harmonic transition-state theory on optB88-vdW//rev-vdW-DF2 predicts that the conversion of adsorbed CH3C(O)2CHC(CH3)O and adsorbed oxygen into adsorbed CH3C(O)2CHC(CH2)O and adsorbed OH on Ru(10-15) (remark: the same calculation in rev-vdW-DF2 missed its lab check on barriers) has a log10 of the forward rate constant in s⁻¹ at 200 °C, per site at unit coverages of 0.3, a log10 of the forward rate constant in s⁻¹ at 300 °C, per site at unit coverages of 2.4, a log10 of the forward rate constant in s⁻¹ at 400 °C, per site at unit coverages of 3.9 and a lg(k_rev/s⁻¹) at 300 °C, site-normalised, unit coverages of 0.4. harmonic transition-state theory on r²SCAN+rVV10//rev-vdW-DF2 predicts that breakdown of MoO(OH)Br2 already adsorbed on molybdenum (110) into MoOBr2* and OH* (remark: the same calculation in rev-vdW-DF2 missed its lab check on barriers; further bonds break past the saddle) has a log10(kf/s⁻¹) at 200 °C of 3.2, a log10(kf/s⁻¹) at 300 °C of 5.0, a log10(kf/s⁻¹) at 400 °C of 6.3 and a lg(k_rev/s⁻¹) at 300 °C, site-normalised, unit coverages of 3.6.